DFT results

r2SCAN run on amorphous InGaZnO₄ quenched at 270 K/ps, O atom (bonded to 1 In, 1 Ga and 1 Zn; 2.71 Å from the defect) at interstitial H (charge +1; as a hydroxyl; nearest metals Zn at 2.4 Å, Zn at 2.5 Å, Ga at 2.6 Å, In at 2.8 Å and Zn at 2.8 Å) (remark: such values missed their lab check; a learned potential made the glass; includes a lasting rearrangement of the glass) finished: quadrupole coupling C_Q of ¹⁷O = 4.57 MHz, field-gradient asymmetry η = 0.30